Computed values

α-cristobalite SiO2(101) with 4.9 single silanols per nm², band of the O-H stretch of hydrogen-bonded OH bonded to Si (2 modes per cell) at the reacting site before the step Hf-O-H* + SiH(NMe2)3 → Hf-O-SiH(NMe2)2* + HNMe2 (earlier: HfCl4 binds at O-H and loses Cl as HCl, then H2O replaces the grafted group's Cl with OH, releasing HCl (three times)), 1.6 nm² cell / rev-vdW-DF2 (remark: not checked against measurements) / IR intensity per cell from the dynamic dipole normal to the surface: 440 km/mol